Simulation summary

Within DFT (r2SCAN), Al3AsN2 (#36) (+2.25% (001) biaxial strain, out-of-plane dimension fixed) is found to have an average electron effective mass of 0.34 mₑ.

HfTiCoIn (P4mm) was studied in DFT-PBEsol, where its net spin moment equals 0.07 μB per atom.

Within r2SCAN+rVV10, Br2La2Si (#166) (remark: doubtful) is found to have a directionally averaged hole effective mass (harmonic mean) of 0.915 mₑ.

CdHgSe2 (#115) was studied in r2SCAN50, where its theoretical E_gap equals 2.95 eV.

Within DFT (r2SCAN), Cd4PbS3Se2 (#44) is found to have a directionally averaged hole effective mass (harmonic mean) of 1.590 mₑ.

Within DFT (r2SCAN), GaLi2MnSe4 (#10) (AFM stacking of FM (001) layers) (remark: doubtful: it includes the strain energy of another functional's geometry) is found to have a ΔE vs. FM start of 32.19 meV per Mn atom.

CdO2Zn (#156) (uniaxial ε_[1-100] = +1%, ε⊥ = 0) was studied in hybrid DFT (HSE06), where its theoretical E_gap equals 1.30 eV.

AlGaIr2Zr2 (#187) was studied in DFT (r2SCAN), where its mean density of states in a window of roughly ±0.2 eV centred on EF equals 0.614 states/eV per atom.